DFT results

formula; symmetry; theory; remark; lowest plasmon energy for the most conductive or the average polarisation [eV]
rhombohedral calcium thorium nitride (Ca₂ThN₂); #166; r²SCAN+rVV10, for the best-conducting or the mean polarisation; -; 1.88
trigonal Ge₄Te₅; #164; r²SCAN+D4, for the best-conducting or the mean polarisation; above a zero of ε1 at 1.04 eV that is too damped to count; 16.79
tetragonal TmCuAsO; #129; r²SCAN, for the best-conducting or the mean polarisation; -; 1.94
monoclinic calcium niobium oxide (CaNb₄O₈); #8; r²SCAN, for the best-conducting or the mean polarisation; above a zero of ε1 at 0.60 eV that is too damped to count; 13.13
tetragonal intermetallic MgAuZn; #129; r²SCAN, for the best-conducting or the mean polarisation; -; 9.05
tetragonal Li₇MgCu₄Ge₃Si; #111; r²SCAN+rVV10, for the best-conducting or the mean polarisation; -; 2.07
tetragonal intermetallic LiMgGa; #129; r²SCAN, for the best-conducting or the mean polarisation; -; 12.20
cubic SrVO₃; -; r²SCAN, for the best-conducting or the mean polarisation; -; 1.36
Sc2AlO4; Fd-3m; r²SCAN, for the best-conducting or the mean polarisation; above a zero of ε1 at 0.58 eV that is too damped to count; 1.78
CaY3Te4; Pm-3m; r²SCAN, for the best-conducting or the mean polarisation; -; 2.04
trigonal Ca₂Y₃Te₄Cl₂; #164; r²SCAN+rVV10, for the best-conducting or the mean polarisation; -; 1.85
trigonal indium tin antimonide (InSn₄Sb₇); #156; r²SCAN+rVV10, for the best-conducting or the mean polarisation; above a zero of ε1 at 0.47 eV that is too damped to count; 14.24
PbCuOSe; P4/nmm; r²SCAN, for the best-conducting or the mean polarisation; -; 1.59
orthorhombic intermetallic MgPdSn; #62; r²SCAN, for the best-conducting or the mean polarisation; -; 14.07
orthorhombic copper sulfide (CuS₂); #58; r²SCAN, for the best-conducting or the mean polarisation; -; 2.06
NaNiGa2; Cmcm; r²SCAN+rVV10, for the best-conducting or the mean polarisation; -; 13.07